First-principles data

a single H adatom on uncoated InAs(110) was studied in transition-state theory on r2SCAN+rVV10 (remark: this method missed its lab check on barriers; the search for paths was incomplete; the program warned about an electronic state), where its k_hop,2 per path, second-easiest direction (T = 25 °C) equals 6.4e-06 s⁻¹, its k_hop,2 per path, second-easiest direction (T = 100 °C) equals 0.032 s⁻¹, its k_hop,2 per path, second-easiest direction (T = 250 °C) equals 580 s⁻¹ and its k_hop,2 per path, second-easiest direction (T = 400 °C) equals 140000 s⁻¹.